Simulation summary

formula, symmetry, functional, result
LiPb2PdO6, P21/c, r²SCAN, average volume per atom 11.9 Å3/atom
Y3NiIn2Ga3, P-62m, r²SCAN, Ni–Ga nearest-neighbor distance 2.68 Å; Y–Ni nearest-neighbor distance 2.74 Å; In–Ga nearest-neighbor distance 2.85 Å
trigonal F6 Li1 V1 Zn1, "P321, No. 150", HSE06, largest unsigned sphere-projected magnetic moment among vanadium sites 1.54 μ_B
monoclinic Ca2 Np1 Rb3 S6, "C2/m, No. 12", r2SCAN+rVV10, average volume per atom 27.4 Å3/atom
triclinic Au2 F8 Mn1, "P-1, No. 2", r2SCAN+U+rVV10, hole effective mass m_h* at 5° to the [01−1] axis 5.3 m_0; hole band mass in a direction inclined at 13° to [100] 15 m_0
cubic Ba1 Pd1 Sr3, "Pm-3m, No. 221", r²SCAN, net magnetization 0.07 μB per atom
orthorhombic Ag5 Ir1 Sc6, "Immm, No. 71", r²SCAN, Im ε_inter at ħω = 3 eV 8.6; Im ε_inter at ħω = 5 eV 7.0
rhombohedral ordered CuTe0.5S0.5, "R3m, No. 160", r²SCAN, Im ε_inter at ħω = 0.5 eV 56; Im ε_inter at ħω = 0.75 eV 26; Im ε_inter at ħω = 1 eV 12; Im ε_inter at ħω = 1.25 eV 6.7; Im ε_inter at ħω = 1.5 eV 3.8; Im ε_inter at ħω = 2 eV 2.1